Computed values

surface reaction P(CH3)3_ads → P(CH3)2_ads + CH3_ads at the Al-terminated (001) surface of θ-CuAl2 by rev-vdW-DF2 (remark: not checked against measurements) => reaction energy at infinite separation of the adsorbed species -0.20 eV
α-cristobalite SiO2(101) with single silanols (one OH per surface Si) at 4.9 per nm², reaction O-TaCl4* + NH3 → O-TaCl3(NH2)* + HCl (co-reactant's ligand exchange; following O-H* + TaCl5 → O-TaCl4* + HCl; the grafted Ta is bonded to one O and one OH of the surface), slab model with a 1.63 nm² lateral cell by rev-vdW-DF2//r2SCAN+rVV10 (remark: not checked against measurements) => adsorption energy of the reactant before it reacts (negative values mean binding) -1.40 eV, net reaction energy including product desorption, from separated reactants to separated products 0.40 eV, E(separated products, best site found) − E(separated reactants) 0.36 eV, product-complex energy relative to the separated reactants (products adsorbed, not yet desorbed) 0.05 eV, desorption energy of the gaseous product 0.35 eV
second intermediate of Y-O bond breaking in the aqueous etching of Y2O3 by HCl (modeled with the YCl2(H2O)-OY(OH)2(H2O) cluster), 3 further explicit waters, etchant at 1 mol/L, its parts already together, a path on which the metal first binds the new group; at this point: with the bond whole and a new group other than water on the metal by B3LYP-D4/C-PCM => distance between the central Y and the leaving O 2.496 angstrom
gaseous SiClI2, name: chlorodiiodosilyl radical by PBE0-D3(BJ)//ωB97X-D3(BJ) (remark: not checked against measurements) => IP_vert 8.33 eV, EA (vertical) 2.15 eV, EA (adiabatic) 3.04 eV, negative-ion vertical detachment energy 3.57 eV
Al(CH3)BrCl on Al-terminated Al3Ti(110) by detailed balance with unit sticking on r2SCAN+rVV10//rev-vdW-DF2 (remark: the same calculation in rev-vdW-DF2 missed its lab check on binding energies) => log10(k_des/s⁻¹) at 200 °C -2.4, log10(k_des/s⁻¹) at 300 °C 1.0, log10(k_des/s⁻¹) at 400 °C 3.3
BaCuN (C2/c), crystal structure from r²SCAN, cell edges b, c, a in order of increasing length by r2SCAN + spin-orbit coupling (remark: its Fermi surface is small, so slight doping could change this greatly; it has a gap, or nearly one, in some functional, so may be no metal) => v_F (Fermi-surface average) 2.17 ×10⁵ m/s
3-atom rhodium cluster on the bare (001) face of β-Mo2N by PBEsol (remark: the same calculation in r2SCAN+rVV10 missed its lab check; reactions weren't searched for, so a lower one may exist) => energy of the configuration with broken surface bonds relative to the lowest-energy intact one -0.75 eV
amorphous Al2O3 with 7.2 OH per nm², reaction O-H* + PCl3 → O-PCl2* + HCl, 1.11 nm² cell, gas at 10 Pa by transition-state theory on optB88-vdW//r2SCAN+rVV10 (remark: not checked against measurements; one patch of a glass that a learned potential made; other bonds change too; the slab has a lower form) => E_a,des of the gaseous product at 250 °C (Arrhenius) 0.44 eV, lg(k_des/s⁻¹) for gaseous product desorption, T = 250 °C 10.7
elementary step AlCl2* + * → AlCl* + Cl* on Co(0001) by optB88-vdW//rev-vdW-DF2 (remark: the same calculation in rev-vdW-DF2 missed its lab check) => activation energy from the adsorbed reactant 0.05 eV
ZnO, C substituting for O, charge q = 0, 2S = 2, n_def = 1×10²⁰ cm⁻³, direction-averaged by PBEsol (partly with r2SCAN force constants) + T-matrix and Boltzmann transport (remark: the same calculation in r2SCAN missed its lab check; leaves out scattering by the defect's spin or reorientation; the change in the bonds probably reaches beyond the atoms calculated; from a small supercell, whose images affect the defect strongly) => lattice thermal conductivity at 300 K with defect scattering from the mass difference only 46.3 W/(m·K), κ_L (300 K, defect IFC perturbation only) 36.9 W/(m·K)
single Ge dopant replacing a host atom 2.2 Å under the W(110) surface by rev-vdW-DF2 (remark: this method missed its lab check on pure metals) => Ge_W defect formation energy with chemical potentials from solid Ge and solid W 1.30 eV, seg. energy (ref. like site at depth 4.4 Å, negative favors this site) 0.17 eV
amorphous oxide with a metal composition of In:Ga:Zn = 1:1:4, Zn atom (bonded to 4 O at 1.90 to 2.06 Å), no defects, quench #3 by HSE06 on r2SCAN geometries (remark: such values missed their lab check; a learned potential made the glass; the sign means little, as η is near 1) => ⁶⁷Zn NQCC (C_Q) -14.9 MHz
Mo(110)-(2×1)-O (θ = 1/2, 3-fold hollow sites), O atom (in CO; bonded to C) of reacted W(CO)6 (split into C5O5W (on Mo and O) and CO (on Mo)), adsorption density 0.89 nm⁻² by r2SCAN on r2SCAN+rVV10 geometries (remark: other products may be lower) => ground-state Bader charge of O -1.13 e, Bader charge of O with the core hole (hole charge included) -0.74 e, adsorbate's uptake of Bader electrons in response to core ionisation (overstates the charge transfer) 0.99
amorphous In-Ga-Zn oxide (In:Ga:Zn = 4:1:1), O atom (neighbours In at 2.05 Å (which has 5 O), In at 2.11 Å (6 O), Zn at 2.16 Å (5 O), In at 2.19 Å (6 O)), defect-free, quenched sample 3, 1 eV broadening, energy scale calibrated to ZnO's measured peak by r2SCAN with a full core hole (remark: not checked against measurements; a learned potential made the glass) => X-ray absorption cross-section σ at O K-edge peak 1 of 3 0.89 Mb, σ_abs at O K-edge peak 2 of 3 0.73 Mb, maximum cross-section of the 3rd of 3 peaks in the O K-edge absorption spectrum 0.41 Mb
[Al(C6H6O7)(H2O)3]+ in water, octahedral, singlet, ligand bound by 1 alcohol OH and 2 carboxyl O, protonated at carboxyl O and coordinated alcohol O; ligand, in any protonation state: citrate by B3LYP-D4/C-PCM with no outer waters => O-H bond distance (most positive H) 0.972 angstrom, E_ZPE 547.2 kJ mol⁻¹, Al coordination number 6
wurtzite GaN co-doped with Zn (16.7% of cation sites) and Si (16.7% of cation sites), cell and ions relaxed to zero stress, single Ga32Zn8Si8N48 SQS cell by LDA (remark: the same calculation in r2SCAN+rVV10 missed its lab check) => in-plane optical dielectric constant (perpendicular to c) 5.61, extraordinary component of the high-frequency dielectric tensor, E ∥ c 5.81